PBEsol ΔSCF on r2SCAN+rVV10 geometries predicts that a surface Pd atom (bonded to H and 9 Pd, and to Si of the adsorbate; 0.1 Å above the adsorbate-free surface's top heavy atom) beside reacted SiHCl3 (split into Cl3Si (on Pd) and H (on Pd)) on pristine Pd(111) (surface coverage 0.95 nm⁻²) (remark: its lab check passed, but had no case like this; other products may be lower) has a Pd 3d5/2 core-level binding energy relative to EF (calibrated against one experimental peak) of 335.41 eV and a Pd 3d5/2 CLS relative to the substrate component of 0.33 eV.